{"compound": "CsLuS2 (cesium lutetium sulfide)", "space_group": "R-3m", "system": "(11-20) face, 4.0 Å film", "method": "DFT (r2SCAN)", "ionization potential (IP) [eV]": 5.20}
{"compound": "InGa2P2As(010) slab", "space_group": "Cm", "system": "8.0 Å film", "method": "DFT (LDA)", "ionization potential (IP) [eV]": 5.40}
{"compound": "Hg2STe(11-20) slab", "space_group": "R3m", "system": "6.6 Å film", "method": "DFT-PBEsol", "ionization potential (IP) [eV]": 5.22}
{"compound": "GaAl3N4 (gallium aluminum nitride)", "space_group": "Cm", "system": "(010) face, 7.9 Å film", "method": "DFT-PBE", "ionization potential (IP) [eV]": 5.67}
{"compound": "InGaN2 (indium gallium nitride)", "space_group": "Cm", "system": "(010) face, 6.7 Å film", "method": "vdW-DF2", "ionization potential (IP) [eV]": 5.73}
{"compound": "Sn2GeSe6", "system": "neutral missing Sn atom in a sheet, 27-atom cell", "method": "HSEsol", "remark": "doubtful", "ionization potential (IP) [eV]": 6.00}
{"compound": "BaSrF2Cl2", "space_group": "Imma", "system": "(110) surface, 6.5 Å film", "method": "DFT-PBE", "ionization potential (IP) [eV]": 6.51}
{"compound": "SnGe", "space_group": "F-43m", "system": "(110) surface, 6.5 Å film, hydrogen-capped", "method": "PBE+D3(BJ)", "ionization potential (IP) [eV]": 4.59}